Formula, Functional, Remark, Result
amorphous Si50B45Al5 oxide, r2SCAN+rVV10, a learned potential made the glass; the cells have voids, Cahill-Pohl minimum thermal conductivity at 300 K 0.98 W/(m·K); high-temperature k_min from the Cahill model 1.1 W/(m·K); vL 5.20 km/s; vT 3.07 km/s
"a-SiAlBON (26.6 at.% Si, 12.1 at.% Al, 2.9 at.% B, 24 at.% O and 34.5 at.% N)", r2SCAN, a learned potential made the glass, DC dielectric constant 7.603
"a-Si₀.₅₁₄N₀.₄₈₆:H (30 at.% H, density 2.530 g/cm³)", r2SCAN+rVV10, a learned potential made the glass, Young's modulus 144.977 GPa; average bond length 1.776 Å; E_form -0.618 eV/atom; p 4.033 GPa
amorphous Al30Si30Mg26P14 oxide, r2SCAN+rVV10, a learned potential made the glass; this method failed its lab check; its conductivities tend to be low, AF thermal conductivity at 600 K 1.19 W/(m·K)